DFT results

Compound, Space group, Case, Theory, Result
orthorhombic YLaO₃, -, -, HSE03, computed energy band gap 6.1 eV
BaPd2As2, P4/mmm, -, WC, DOS within ~0.2 eV of EF 0.426 states/eV per atom
In2Ga3TiSb6, Pmm2, -, PET-OMat-S (machine-learned potential), formation enthalpy 0.0 eV atom⁻¹
cubic K₂TeCl₆, -, -, PBE, hole effective mass (harmonic mean over directions) 2.184 m_0
ZnGaInO₄, R3m, -, PET-OMat-S (machine-learned potential), atomic volume 12 Å3/atom
Sn₂SrNaO₆, Cmmm, -, MACE-MPA-0 (machine-learned potential), lowest optical phonon frequency at Γ (imaginary shown as negative) -36.96 cm⁻¹
Heusler LuCu2In, Fm-3m, -, PET-OMAD-S (machine-learned potential), formation enthalpy -0.3 eV atom⁻¹
ZrNb₃O₈, I4̄2m, ε_biax = +0.75% in the (110) plane, PBE, computed energy band gap 0.0 eV